DFT results

Compound; Space group; Method; Result
C5H12ClN3O2; P21; r2SCAN+rVV10; "average QTAIM atomic volume of C 6.7 Å³; average QTAIM atomic volume of H 4.1 Å³; average QTAIM atomic volume of O 17.3 Å³; average QTAIM atomic volume of N 14.6 Å³; average QTAIM atomic volume of Cl 31.8 Å³"
YP2O7; Pa-3; DFT (r2SCAN); "average QTAIM atomic volume of Y 12.6 Å³; average QTAIM atomic volume of P 2.8 Å³; average QTAIM atomic volume of O 18.7 Å³"
Y3NiRh2; P4/mmm; DFT (r2SCAN); "average QTAIM atomic volume of Y 14.9 Å³; average QTAIM atomic volume of Ni 22.5 Å³; average QTAIM atomic volume of Rh 25.5 Å³"
Ni5Zn; C2/m; DFT (r2SCAN); "average QTAIM atomic volume of Ni 10.9 Å³; average QTAIM atomic volume of Zn 10.6 Å³"
C9H20Cl4N4O2Si; P21; r2SCAN+rVV10; "average QTAIM atomic volume of N 11.8 Å³; average QTAIM atomic volume of H 6.0 Å³; average QTAIM atomic volume of Si 3.7 Å³; average QTAIM atomic volume of C 9.2 Å³; average QTAIM atomic volume of O 14.9 Å³; average QTAIM atomic volume of Cl 31.1 Å³"
Ca3Pd4Si2; C2/m; DFT (r2SCAN); "average QTAIM atomic volume of Ca 14.3 Å³; average QTAIM atomic volume of Pd 24.6 Å³; average QTAIM atomic volume of Si 20.6 Å³"
Ag2In8Sn; P-1; DFT (r2SCAN); "average QTAIM atomic volume of Ag 21.1 Å³; average QTAIM atomic volume of In 25.6 Å³; average QTAIM atomic volume of Sn 29.4 Å³"
NiAu6Zn5; Immm; DFT (r2SCAN); "average QTAIM atomic volume of Ni 11.3 Å³; average QTAIM atomic volume of Au 19.4 Å³; average QTAIM atomic volume of Zn 11.1 Å³"
Gd3Co11B4; P6/mmm; DFT (r2SCAN); "average QTAIM atomic volume of Gd 15.5 Å³; average QTAIM atomic volume of Co 12.2 Å³; average QTAIM atomic volume of B 8.4 Å³"
CsNb6I11; P6322; r2SCAN+rVV10; "average QTAIM atomic volume of Cs 43.0 Å³; average QTAIM atomic volume of Nb 16.3 Å³; average QTAIM atomic volume of I 44.3 Å³"
Y6OsCl10; P-1; r2SCAN+rVV10; "average QTAIM atomic volume of Y 15.8 Å³; average QTAIM atomic volume of Os 36.3 Å³; average QTAIM atomic volume of Cl 32.8 Å³"
C12H6N4O2S2; P21/c; r2SCAN+rVV10; "average QTAIM atomic volume of C 9.6 Å³; average QTAIM atomic volume of H 5.8 Å³; average QTAIM atomic volume of O 14.4 Å³; average QTAIM atomic volume of N 15.4 Å³; average QTAIM atomic volume of S 24.1 Å³"
LaCrZr2N4; Cmcm; DFT (r2SCAN); "average QTAIM atomic volume of La 18.5 Å³; average QTAIM atomic volume of Cr 9.1 Å³; average QTAIM atomic volume of Zr 11.7 Å³; average QTAIM atomic volume of N 13.4 Å³"
La2Ir4AlGe3; P-4m2; DFT (r2SCAN); "average QTAIM atomic volume of La 20.1 Å³; average QTAIM atomic volume of Ir 23.8 Å³; average QTAIM atomic volume of Al 6.8 Å³; average QTAIM atomic volume of Ge 14.8 Å³"
Cs3UNp2Se6; C2/m; r2SCAN+rVV10; "average QTAIM atomic volume of Cs 38.1 Å³; average QTAIM atomic volume of U 23.1 Å³; average QTAIM atomic volume of Np 22.8 Å³; average QTAIM atomic volume of Se 37.6 Å³"
ZrAl2Ge2; Cmcm; DFT (r2SCAN); "average QTAIM atomic volume of Zr 14.8 Å³; average QTAIM atomic volume of Al 13.8 Å³; average QTAIM atomic volume of Ge 22.3 Å³"